Si-Si scission by NH2O⁻(aq) (Si model cluster: SiHF2-SiH3) (with 3 extra explicit water molecules and 1 M etchant, via an associative route) was studied in ωB97M-V/SMD//B3LYP-D4 (remark: this method missed its lab check), where its electronic energy of the fourth intermediate relative to the separated reactants (with the bond broken and a new group on the center) equals -119.4 kJ/mol, its ΔE_TS5 for H transfer vs. separated reactants equals -105.4 kJ/mol and its electronic energy of the post-reactive complex measured from the reactants at infinite separation equals -232.3 kJ/mol.